Calculated properties

| Formula | System | Functional | Remark | Energy of segregation from the same kind of site in bulk CuAl2 to the most stable site (negative if bound) [eV] |
|---|---|---|---|---|
| Sn substituting for Al at the Σ5 (310)[001] symmetric tilt grain boundary in θ-CuAl2 | solute coverage 1.1 atoms/nm² | r²SCAN | not checked against measurements; may include another fault beside the boundary | -0.27 |